Simulation summary

Crystal & Symmetry & System & Method & Result \\
\hline
Cs1 I2 Tl1 & P$\bar{3}$m1, trigonal & - & DFT (PBE) & lowest zone-centre optic mode frequency (negative when imaginary) 24.47 1/cm; average ε$_{∞}$ 3.676; isotropically averaged refractive index n(λ → ∞) 1.917; signed birefringence (n$_{ε}$ − n$_{ω}$) -0.037 \\
ordered GaTe$_{0.5}$S$_{0.5}$ & P4/mmm & - & MACE-MPA-0 (machine-learned potential) & lowest zone-centre optic mode frequency (negative when imaginary) -103.5 1/cm \\
RuCuAl$_{2}$ & P4/mmm & -3% biaxial strain in the (100) plane, other dimensions held & DFT (PBEsol) & lowest zone-centre optic mode frequency (negative when imaginary) 168.5 1/cm \\
ordered Zn$_{0.5}$Hg$_{0.5}$Se$_{0.5}$Te$_{0.5}$ & Pmm2 & - & Stillinger-Weber (force field) & lowest zone-centre optic mode frequency (negative when imaginary) 79.29 1/cm \\
Sn2SeS3 & - & sheet & DFT (PBE) & lowest zone-centre optic mode frequency (negative when imaginary) 65.07 1/cm \\
hexagonal La$_{2}$O$_{3}$ & - & +3% uniaxial strain along [11-20] & MACE-MPA-0 (machine-learned potential) & lowest zone-centre optic mode frequency (negative when imaginary) 91.13 1/cm \\
ordered Ta$_{0.5}$Nb$_{0.5}$C & P-6 & - & PET-MAD-S 1.6 (machine-learned potential) & lowest zone-centre optic mode frequency (negative when imaginary) 131.1 1/cm \\
Ca$_{3}$Ag$_{3}$PBi$_{2}$ & P-6 & - & PET-OMat-S (machine-learned potential) & lowest zone-centre optic mode frequency (negative when imaginary) 47.99 1/cm \\